{"compound": "amorphous HfO2 with 6.7 OH/nm²", "system": "reaction O-H* + ZnEt2 → O-ZnEt* + C2H6 (ZnEt2 = diethylzinc) at a full inhibitor layer of aniline (bound by aniline + OH* → C6H6N* + H2O; 4.2 per nm²), 1.19 nm² cell", "method": "r2SCAN+rVV10", "remark": "one patch of a glass that a learned potential made", "reacting H-C distance at the transition state [Å]": 1.46, "reacting Zn-O distance at the transition state [Å]": 2.74, "reacting O-H distance at the transition state [Å]": 1.29, "reacting Zn-C distance at the transition state [Å]": 2.10}
{"compound": "amorphous Al2O3 with 7.2 OH/nm²", "system": "reaction O-H* + InCp → O-In* + CpH (InCp = (cyclopentadienyl)indium) at a full inhibitor layer of (dimethylamino)trimethylsilane (bound by SiMe3(NMe2) + H* → SiC3H9* + C2H7N; 2.7 per nm²), 1.11 nm² cell", "method": "r2SCAN+rVV10", "remark": "one patch of a glass that a learned potential made; the slab has a lower form", "reacting H-C distance at the transition state [Å]": 1.40, "reacting In-O distance at the transition state [Å]": 3.06, "reacting O-H distance at the transition state [Å]": 1.26, "reacting In-C distance at the transition state (shortest of 5) [Å]": 2.91, "reacting In-C distance at the transition state (longest of 5) [Å]": 3.11}